Computed values

## Al7P2As3Bi2 (space group R3m), +0.8% biaxial strain in the (0001) plane
SevenNet-0 (machine-learned potential) results
energy relative to the unstrained structure: 0.888 meV per atom
half-trace of the in-plane stress tensor (compression negative): 0.717 GPa

## ruthenium tetroxide (space group C2/c), +2% biaxial strain in the (001) plane
rev-vdW-DF2 results
energy relative to the unstrained structure: 0.210 meV per atom
half-trace of the in-plane stress tensor (compression negative): 0.441 GPa

## GaB4As3PSb (space group P1), -1% biaxial strain in the (100) plane
SevenNet-l3i5+D3(BJ) (machine-learned potential) results
energy relative to the unstrained structure: 2.104 meV per atom
half-trace of the in-plane stress tensor (compression negative): -2.258 GPa

## rutile SnO2 (space group P42/mnm), +1.5% biaxial strain in the (100) plane
MACE-MPA-0 (machine-learned potential) results
energy relative to the unstrained structure: 4.349 meV per atom
half-trace of the in-plane stress tensor (compression negative): 3.688 GPa

## hexalithium uranate (space group R-3m), +1% uniaxial strain along [1-100]
r²SCAN results
energy relative to the unstrained structure: 0.371 meV per atom
tension-positive uniaxial stress: 1.056 GPa

## FeCo7 (space group Fm-3m), -1% biaxial strain in the (001) plane
MEAM (force field) results
energy relative to the unstrained structure: 1.774 meV per atom
half-trace of the in-plane stress tensor (compression negative): -2.568 GPa

## Zr2Ta3Cr (space group R-3m), -1.2% uniaxial strain along [1-100]
PET-OMAD-S (machine-learned potential) results
energy relative to the unstrained structure: 0.858 meV per atom
tension-positive uniaxial stress: -1.262 GPa

## L12 PdCu3 (space group Pm-3m), +1.5% uniaxial strain along [110], other dimensions held
OFR2 results
energy relative to the unstrained structure: 2.091 meV per atom
tension-positive uniaxial stress: 3.829 GPa